Computed values

Formula; Space group; Case; Functional; Remark; Surface energy per unit area [J/m²]
PtSn4; Ccce; (001) slab, 6.4 Å thick; PET-OMat-S (machine-learned potential); -; 0.5
Ti2CN; R-3m; (11-20) slab, 4.5 Å thick; PBEsol; doubtful: it includes the strain energy of another functional's geometry; 3.8
SnSi2CGe2; Imm2; (100) slab, 5.8 Å thick; PBE; -; 1.0
PdAg3; P-6m2; (11-20) surface, 4.2 Å film; PBEsol; -; 1.4